Simulation summary

With PET-OMAD-S (machine-learned potential), we obtain for tetragonal Hf2Ge in I4/mcm (sheared by +3% between the [001] and [110] axes) a frequency of the lowest Γ-point optical mode (negative values denote imaginary frequencies) of 81.16 1/cm.
Calculations on rhombohedral AlZn3Mg2 in R-3m (biaxial ε∥ = +1.6%, (0001) plane) with HSE06 yield a frequency of the lowest Γ-point optical mode (negative values denote imaginary frequencies) of 67.29 1/cm.
With PET-OMAD-S (machine-learned potential), we obtain for Cd3Zn2STe4 in Imm2 a frequency of the lowest Γ-point optical mode (negative values denote imaginary frequencies) of 30.79 1/cm, an average lattice thermal conductivity at 300 K of 4.503 W m-1 K-1 and an isotropic average of the lattice thermal conductivity tensor at 300 K in the absence of isotopic disorder of 4.578 W m-1 K-1.
With PBEsol, we obtain for hexagonal BeLiP in P6_3/mmc a frequency of the lowest Γ-point optical mode (negative values denote imaginary frequencies) of 122.4 1/cm, a mean electronic dielectric constant ε∞ of 10.75, an average lattice thermal conductivity at 300 K of 6.312 W m-1 K-1, a basal-plane (⊥ c) lattice thermal conductivity at T = 300 K of 8.449 W m-1 K-1, an isotropic average of the lattice thermal conductivity tensor at 300 K in the absence of isotopic disorder of 6.394 W m-1 K-1 and an orientationally averaged refractive index in the long-wavelength limit of 3.279.
Calculations on rhombohedral ZnHg2Cd2Se5 in R3m (biaxial ε∥ = -1.2%, (10-10) plane) with Stillinger-Weber (force field) yield a frequency of the lowest Γ-point optical mode (negative values denote imaginary frequencies) of 30.25 1/cm.
With r2SCAN, we obtain for orthorhombic Ti4N3 in Cmmm ([010] axis strained by -2.25%, remaining dimensions unchanged) a frequency of the lowest Γ-point optical mode (negative values denote imaginary frequencies) of 226.3 1/cm.
Calculations on Au2GeSe3 in Cc with r2SCAN yield a frequency of the lowest Γ-point optical mode (negative values denote imaginary frequencies) of 33.66 1/cm.
With PBEsol, we obtain for tetragonal MoNb2Hf in P4/mmm (sheared by +1.5% between the [001] and [100] axes) a frequency of the lowest Γ-point optical mode (negative values denote imaginary frequencies) of 103.7 1/cm.
Calculations on Ba4SSe3 in Cmmm (+2.4% biaxial strain in the (100) plane) with PBEsol yield a frequency of the lowest Γ-point optical mode (negative values denote imaginary frequencies) of 53.25 1/cm, a mean electronic dielectric constant ε∞ of 5.294 and an orientationally averaged refractive index in the long-wavelength limit of 2.301.
Calculations on orthorhombic Nb2Ti2SeS in Imma (sheared by +3.38% between the [010] and [001] axes) with r2SCAN+D3(BJ) yield a frequency of the lowest Γ-point optical mode (negative values denote imaginary frequencies) of 70.63 1/cm.
With PET-OMat-S (machine-learned potential), we obtain for orthorhombic BiCoSe in Pmn2_1 (with the lattice vectors of CoBiTe) a frequency of the lowest Γ-point optical mode (negative values denote imaginary frequencies) of 67.77 1/cm.
With MACE-MPA-0 (machine-learned potential), we obtain for W3Mo5 in P4/mmm a frequency of the lowest Γ-point optical mode (negative values denote imaginary frequencies) of 69.01 1/cm.